First-principles data

Formula	Functional	Result
cubic MgS(100)/tetragonal AlInP2(001) [zincblende (100)] heterojunction	r2SCAN+rVV10 with HSE06 band edges	valence-band edge of MgS above that of AlInP2 -1.29 eV; conduction-band edge of MgS above that of AlInP2 0.362 eV
monoclinic InTaO4(110)/cubic InP(110) heterojunction	r2SCAN+rVV10 with HSE06 band edges	valence-band edge of InTaO4 above that of InP -2.58 eV; conduction-band edge of InTaO4 above that of InP 1.40 eV
cubic KMgF3(100)/tetragonal MgF2(110) heterojunction	r2SCAN+rVV10 with HSE06 band edges	valence-band edge of KMgF3 above that of MgF2 -0.224 eV; conduction-band edge of KMgF3 above that of MgF2 -0.0581 eV
P63/mmc MoTe2(0001) on Fm-3m MgO(100)	r2SCAN+rVV10 with HSE06 band edges	valence-band edge of MoTe2 above that of MgO 1.22 eV; conduction-band edge of MoTe2 above that of MgO -4.26 eV
Pm-3m CsBr(110) on Pm-3m CsAu(110)	r2SCAN+rVV10 with HSE06 band edges	valence-band edge of CsBr above that of CsAu -2.43 eV; conduction-band edge of CsBr above that of CsAu 2.07 eV
orthorhombic YF3(101)/X1-La2SiO5(100) heterojunction	r2SCAN+rVV10 with HSE06 band edges	valence-band edge of YF3 above that of La2SiO5 -3.31 eV; conduction-band edge of YF3 above that of La2SiO5 0.758 eV
trigonal CaO2H2(0001)/cubic HfO2(111) heterojunction	r2SCAN+rVV10 with HSE06 band edges	valence-band edge of CaO2H2 above that of HfO2 0.345 eV; conduction-band edge of CaO2H2 above that of HfO2 1.06 eV
F-43m AlAs(111)B on R-3c Al2O3(0001), fit 2	r2SCAN+rVV10 with HSE06 band edges	valence-band edge of AlAs above that of Al2O3 2.94 eV; conduction-band edge of AlAs above that of Al2O3 -3.28 eV